DFT results

Ba2Co3F10 [#12] by r2SCAN+U → occupation n_5p per Ba atom 6.0, Ba 5p-band center vs. VBM (occupied states) -10.86 eV, occupation n_3d per Co atom 7.1, Co 3d-band center vs. VBM (occupied states) -2.22 eV, occupation n_2p per F atom 5.8, F 2p-band center vs. VBM (occupied states) -3.85 eV
LaAu3Ge [Cm] by r²SCAN → magnitude of C_Q(Ge) 10.2 MHz, highest NQR transition frequency for Ge 1.66 MHz